Crystal	Space group	Functional	Incompressibility [GPa]
Mg₅STe₄	R3m	MACE-MPA-0 (machine-learned potential)	41
GaSc₃	Pm3̄m	DFT-LDA	75
SrNiGe	P4/nmm	MACE-MPA-0 (machine-learned potential)	40
Zn₃IrTi₄	P4/mmm	DFT (PBEsol)	151
Cu₂Au₃Zr₃	P6̄2m	r2SCAN meta-GGA	142
CaCl₂	Fm3̄m	r2SCAN meta-GGA	43
Sn₃Si₅	P4̄3m	DFT (PBEsol)	68
AlGa₅N₄P₂	P3m1	DFT (PBEsol)	134
W3MoO8	Pmm2	PET-OMAD-S+D3(BJ) (machine-learned potential)	100
GaSr₂PO₆	Fm3̄m	DFT (PBEsol)	189
MoCo2Au2	P-3m1	EAM (force field)	153
Ga₅P₂AsSb₂	I4̄m2	PET-MAD-S 1.6 (machine-learned potential)	62
VAg₃Te₄	P4̄3m	PET-OMAD-S+D3(BJ) (machine-learned potential)	24
VCoO₃	Cmcm	PET-OMat-S (machine-learned potential)	112
CuNb₅	Cmmm	PET-OMat-S (machine-learned potential)	164
ZrBaS₃	C2/m	DFT (PBEsol)	43